First-principles data

compound	symmetry	case	theory	remark	result
ZrPd	P4/nmm	-	SCAN	-	density of states within about 0.2 eV of the Fermi energy 0.826 states/eV per atom; average Fermi velocity 2.933 10⁵ m/s
monoclinic Pt3SSe3Te2	Cm, monoclinic	-	rev-vdW-DF2	-	density of states within about 0.2 eV of the Fermi energy 0.251 states/eV per atom
orthorhombic WNb	Cmm2, orthorhombic	-	WC	-	density of states within about 0.2 eV of the Fermi energy 0.665 states/eV per atom
D1a TiCu4	-	+4.5% equibiaxial strain in (001)	DFT (PBEsol)	-	density of states within about 0.2 eV of the Fermi energy 0.436 states/eV per atom; strain energy per atom 10.85 meV per atom; average in-plane stress (tensile positive) 2.762 GPa
tetragonal WPd2NiGe2	P-4m2, tetragonal	-	SCAN	-	density of states within about 0.2 eV of the Fermi energy 0.959 states/eV per atom
HfTa2Fe3	P4/mmm	-	DFT-LDA	-	density of states within about 0.2 eV of the Fermi energy 0.810 states/eV per atom; DOS spin polarization near EF 60.38 %; G_VRH 71.96 GPa; modulus of elasticity (Hill average) 195.9 GPa; elastic constant C11 353.1 GPa; elastic constant C12 181.9 GPa
tetragonal Pb3Ge7	I-4m2, tetragonal	using the Sn3Ge7 cell parameters	r2SCAN+rVV10	-	density of states within about 0.2 eV of the Fermi energy 0.178 states/eV per atom
tetragonal Cr8Ru	I4/mmm, tetragonal	-	DFT (PBEsol)	-	density of states within about 0.2 eV of the Fermi energy 0.994 states/eV per atom
tetragonal Mo3GeSi5	I4mm, tetragonal	+1% equibiaxial strain in (110)	r2SCAN meta-GGA	-	density of states within about 0.2 eV of the Fermi energy 0.076 states/eV per atom; strain energy per atom 4.419 meV per atom; average in-plane stress (tensile positive) 5.127 GPa
orthorhombic Ag3CuSn2	Amm2, orthorhombic	-	DFT-LDA	-	density of states within about 0.2 eV of the Fermi energy 0.288 states/eV per atom
B4N2PAs	P3m1	-	DFT-LDA	-	density of states within about 0.2 eV of the Fermi energy 0.067 states/eV per atom
LiGaSTe	P3m1	-	r2SCAN+rVV10	-	density of states within about 0.2 eV of the Fermi energy 0.294 states/eV per atom
monoclinic IrRhSi2	P21/m, monoclinic	+1% biaxial strain parallel to (010), zero out-of-plane strain	SCAN	doubtful: the average over energy may be far from the value at the Fermi level itself, and can even change the other way	density of states within about 0.2 eV of the Fermi energy 0.320 states/eV per atom
orthorhombic Zr3SiP	Cmcm, orthorhombic	-	HSE06 hybrid DFT	-	density of states within about 0.2 eV of the Fermi energy 0.502 states/eV per atom
BaCuGa3	I4mm	+2.4% biaxial strain in the (001) plane	TASK	-	density of states within about 0.2 eV of the Fermi energy 0.378 states/eV per atom
Ta2B	I4/mcm	+4.5% biaxial strain in the (001) plane	DFT-LDA	-	density of states within about 0.2 eV of the Fermi energy 0.523 states/eV per atom; strain energy per atom 80.39 meV per atom; average in-plane stress (tensile positive) 20.68 GPa
hexagonal YNiIn	P-62m, hexagonal	+1% equibiaxial strain in (10-10)	DFT (PBEsol)	-	density of states within about 0.2 eV of the Fermi energy 0.811 states/eV per atom; average in-plane stress (tensile positive) 1.299 GPa
tetragonal IrCu8	I4/mmm, tetragonal	-	DFT (PBEsol)	-	density of states within about 0.2 eV of the Fermi energy 0.461 states/eV per atom
NbPt3	Pmmn	-0.5% biaxial strain in the (001) plane	MS-PBEl	-	density of states within about 0.2 eV of the Fermi energy 0.608 states/eV per atom
Sc2FeAg	P4/mmm	-	TM	-	density of states within about 0.2 eV of the Fermi energy 0.494 states/eV per atom; average Fermi velocity 4.710 10⁵ m/s
tetragonal LaY3Ag2	P4/mmm, tetragonal	[110] axis strained uniaxially by +3.6%	PBEsol+SOC	-	density of states within about 0.2 eV of the Fermi energy 1.140 states/eV per atom; strain energy per atom 6.659 meV per atom; σ (uniaxial, tension positive) 2.211 GPa
tetragonal CsSnTe2	I4/mcm, tetragonal	-	HSE06 hybrid DFT	-	density of states within about 0.2 eV of the Fermi energy 0.306 states/eV per atom
monoclinic TiPtCo2Si4	Pm, monoclinic	-	r2SCAN meta-GGA	-	density of states within about 0.2 eV of the Fermi energy 0.506 states/eV per atom
orthorhombic Cd3Zn2S4Se	Imm2, orthorhombic	-	DFT (PBEsol)	-	density of states within about 0.2 eV of the Fermi energy 0.187 states/eV per atom
tetragonal Ba2RuCdN	P4/mmm, tetragonal	-	r2SCAN meta-GGA	-	density of states within about 0.2 eV of the Fermi energy 0.516 states/eV per atom; G_VRH 28.19 GPa; modulus of elasticity (Hill average) 72.79 GPa; elastic constant C11 93.72 GPa; elastic constant C12 12.35 GPa; elastic constant C13 30.07 GPa
rhombohedral InBiS2	R-3m, rhombohedral	+2.4% equibiaxial strain in (0001)	r2SCAN meta-GGA	-	density of states within about 0.2 eV of the Fermi energy 0.144 states/eV per atom; strain energy per atom 10.37 meV per atom; average in-plane stress (tensile positive) 2.616 GPa
Zr2N2Te	P-3m1	+1.5% uniaxial strain along [11-20]	DFT-LDA	-	density of states within about 0.2 eV of the Fermi energy 0.138 states/eV per atom
trigonal NbReSTe3	P3m1, trigonal	-	DFT-LDA	-	density of states within about 0.2 eV of the Fermi energy 0.986 states/eV per atom
monoclinic TaPtS4	P2/m, monoclinic	-	HSE03	-	density of states within about 0.2 eV of the Fermi energy 0.466 states/eV per atom
cubic MgPtNiIn	F-43m, cubic	[111] axis strained uniaxially by -1%	optB88-vdW	-	density of states within about 0.2 eV of the Fermi energy 0.522 states/eV per atom; average Fermi velocity 6.670 10⁵ m/s; strain energy per atom 0.912 meV per atom; σ (uniaxial, tension positive) -1.835 GPa
tetragonal CdSb2	I4122, tetragonal	-	TPSS	-	density of states within about 0.2 eV of the Fermi energy 0.114 states/eV per atom
monoclinic TiSTe	P2/m, monoclinic	-	DFT-LDA	-	density of states within about 0.2 eV of the Fermi energy 0.362 states/eV per atom